Calculated properties

With PBE0-D3(BJ)//ωB97X-D3(BJ), we obtain for the gas-phase dissociative electron attachment e⁻ + MnCp(C2H4)(CO)2 → Mn(C2H4)(CO)2 + Cp⁻ (remark: not checked against measurements; the double hybrid and the other functionals disagree) a thermochemical threshold energy at 0 K of 1.63 eV. With optB88-vdW on rev-vdW-DF2 geometries, we obtain for an ordered monolayer of the aminosilane C22H49NSi (O-H* + R-SiMe2(NMe2) → O-SiMe2R* + HNMe2, R = octadecyl) on hydroxylated rutile SnO2(110), with 4.7 terminal OH and 4.7 bridging OH per nm² (remark: not checked against measurements; sensitive to the slab's thickness; a small difference, which magnifies errors) a reaction energy per added molecule (on going from 2.33 to 3.11 per nm², negative if favourable) of -1.4 eV. Calculations on Li on Mg's site in MgO in Fm-3m (charge +1, spin 1, about Cs symmetry, nucleus: O with 5 Mg at 2.07 to 2.15 Å and 1 Li at 2.15 Å, 2.94 Å from the atom with the most spin) with hybrid DFT (HSE06) (remark: HSE06, which gave the structure, may spread the hole too far) yield an isotropic ¹⁷O hyperfine coupling a of -8.85 MHz, an axial ¹⁷O hyperfine coupling b (A∥ = a + 2b) of -15.1 MHz, a quadrupole coupling eQVzz/h of ¹⁷O of -3.68 MHz, a field-gradient asymmetry η of 0.13, a net spin on the atom (in its Voronoi cell) of 0.207 electrons and a net s spin on the atom (in its PAW sphere) of 0.004 electrons. With rev-vdW-DF2, we obtain for the reaction Ni(tmeda)* → Ni* + tmeda* on Al-terminated Ni2Al3(10-11) (tmeda: tetramethylethylenediamine) (remark: the surface itself rearranges) a Ni-N distance in the transition state (breaking bond) of 2.75 Å, a magnitude of the transition state's imaginary frequency (rigid slab) of 81 cm-1, a net Bader charge on the adsorbate in the transition state of -1.72 e and a zero-point correction to the forward barrier of -0.02 eV. Calculations on an O atom (neighbours Zn at 1.97 Å (which has 4 O), In at 2.20 Å (5 O), In at 2.27 Å (7 O), In at 2.37 Å (6 O); 2.76 Å from the defect) at an O vacancy (charge +2; the missing O was bonded to 3 In; nearest metals In at 2.1 Å, In at 2.6 Å, In at 3.4 Å, In at 3.5 Å and In at 3.5 Å) in amorphous In-Zn oxide (In:Zn = 2:1) with LAK with a full core hole on r²SCAN geometries (remark: such values missed their lab check; a learned potential made the glass) yield a shift of the onset of the O K-edge absorption (relative to the same atom without the defect) of -0.41 eV and a shift of the centroid of the O K-edge absorption (relative to the same atom without the defect) of -0.11 eV. With r²SCAN with HSE06 band edges, we obtain for interstitial C in Al₃As₄In in P-43m (ordered alloy, chemical potentials referenced to the elemental phases) (remark: a lower state may be missing; not checked against measurements) a formation energy with Fermi level in mid gap of 4.45 eV and a most stable charge with Fermi level in mid gap of 0.00 e. Calculations on the Ru(C₁₀H₁₂N₂O₈)(OH)²⁻ ion in water solution (octahedral, doublet, ligand bound by 2 amine N and 3 carboxyl O; ligand, in any protonation state: ethylenediaminetetraacetate) with B3LYP-D4/C-PCM with no outer waters yield a O-H bond length of the most positive H of 0.970 Å, a zero-point energy of 661.9 kJ/mol and a coordination number of Ru of 6. With r²SCAN on r²SCAN+rVV10 geometries, we obtain for the reaction As-As + HCl → As-Cl + H-As of one molecule with one As-As bond in a-As₂Se₃ (typical homopolar bond of 2.48 Å, target As with 2 Se and 1 As neighbours, departing As with 2 Se and 1 As making 97° and 102° with the bond) (remark: barely checked against measurements; a learned potential made the glass; probably about 0.2 eV too low, to judge by coupled cluster on molecules; the attacked bond doesn't fully break) a transition-state energy (relative to the free gas and the empty glass) of 1.44 eV and an activation barrier (from the molecule's lowest state beside the bond) of 1.36 eV. With rev-vdW-DF2//r²SCAN+rVV10, we obtain for the etch step *InF + F2(g) → *InF-F + F (on 1 P), where F is shared with In (F2 splitting its F-F bond; once the site has reacted with 1 F2) on clean InP(110) slab (in-plane supercell area: 1.47 nm2) (remark: not checked against measurements) an adsorption energy before reaction (negative if bound) of -0.22 eV and a reaction energy (from the separated reactants to the product) of -5.71 eV. Calculations on the reaction of HBr with Cd(OH)(SH)(H₂O)₂ in water to give H₂S and CdBr(OH)(H₂O)₂ (un-ionized molecules at 1 M in pure water, without explicit solvation) with ωB97M-V/SMD//B3LYP-D4 (remark: checked against only a few measurements) yield a Gibbs energy of reaction at 25 °C of -65.8 kJ/mol and an electronic energy of reaction of -70.3 kJ/mol. With DD-PBE0 on HSE06 geometries, we obtain for Cu replacing La in hexagonal La₂O₃ (charge +2, spin 1, about C1 symmetry, nucleus: La with 7 O at 2.29 to 2.70 Å, 2.69 Å from the atom with the most spin) (remark: a lower, rearranged state exists; the isotropic part lacks core polarization) an isotropic ¹³⁹La hyperfine coupling a of -7.77 MHz and an axial ¹³⁹La hyperfine coupling b (A∥ = a + 2b) of 14.6 MHz. Calculations on the reaction Co(iPr-amd)2* → Co(CH3CH(CH2)NC(CH3)NCH(CH3)CH3)(iPr-amd)* + H* on Co/Si-terminated CoSi(100) precovered with 3.8 I per nm² (1.56 nm² cell, iPr-amd: N,N'-diisopropylacetamidinate) with optB88-vdW//rev-vdW-DF2 (remark: the same calculation in rev-vdW-DF2 missed its lab check on clean surfaces' barriers; the barrier may be too high, as the path starts above the reactants' lowest state; the search may have missed a lower arrangement of the layer; the clean surface was searched harder than the layer; it binds differently on the clean surface) yield an energy of the transition state less that on the clean surface, both relative to the gas of 2.45 eV.